DFT results

C2CsK (space group #62)
functional: PET-MAD-S 1.6+D3(BJ) (machine-learned potential)
heat of formation: 0.09 eV/atom

Bi2O12S3 (space group #15), substitutional selenium on the sulfur site (SeS) (site 1 of 2), 1 out of 6
functional: r²SCAN+D3(BJ)-ATM
energy of substitution: 3.45 eV

orthorhombic vanadium(V) oxide (space group #59)
functional: PBEsol+DMFT
largest paramagnetic-state d-shell local moment at long times: 0.054 μB
largest instantaneous d-shell magnetic moment: 1.462 μB

Hg4ZnSe4Te (space group Imm2)
functional: PET-OMAD-S (machine-learned potential)
volume: 28.6 Å^3/atom

Fe2OSe2Sr (space group #59), substitutional sulfur on the selenium site (SSe), 1 out of 8
functional: DFT (r2SCAN)
remark: not the ground state
energy of substitution: -0.38 eV

Co6BGe2 (space group P-62m)
functional: SevenNet-0 (machine-learned potential)
volume: 10.8 Å^3/atom

Al4Ca2Ga3Zn (space group #115), substitutional tin on the gallium site (SnGa) (4-fold site), 1 out of 12
functional: DFT (LDA)
remark: doubtful: it includes the strain energy of another functional's geometry
energy of substitution: 0.57 eV

Al4As3P (space group #6), neutral phosphorus vacancy (VP), 32-atom simulation cell
functional: DFT-PBEsol
remark: doubtful: the moment doesn't fit the electron count, so bands are partly filled on this k-mesh
calculated maximum gap around the Fermi energy: 0.548 eV
calculated energy gap between occupied and unoccupied states: 0.000 eV